DFT results

Compound; Space group; Case; lab value; Functional; Remark; Result
Ca2SeTe; R3m; -; -; PET-OMAD-S (machine-learned potential); -; relative energy E_rel (reference: R-3m structure) 69.81 meV atom⁻¹
Cu3O; P-31m; pressure: 3 GPa; -; HISS; doubtful; calculated lowest direct band-gap energy E_dir 1.324 eV
CsYSe2; P-3m1; -; -; DFT (LDA); -; calculated lowest direct band-gap energy E_dir 1.786 eV
CoGa2Al6; P-62m; -; -; DFT-PBEsol; -; bulk modulus K 89 GPa
ZnSe (zinc(II) selenide); I4/m; -; ZnSe (F-43m): band gap = 2.7 eV (bulk); DFT-HSE06; -; calculated lowest direct band-gap energy E_dir 2.436 eV
CaYTiPt2; I-4m2; -; -; DFT-HSE06; -; lowest zone-center optical phonon frequency (negative if imaginary) 72.56 cm^-1
Ag3Ga; Pm-3m; -; -; PET-OMAD-S (machine-learned potential); -; bulk modulus K 99 GPa
InGaBi2S2; Cm; -; -; rVV10; -; enthalpy of formation -0.4 eV/atom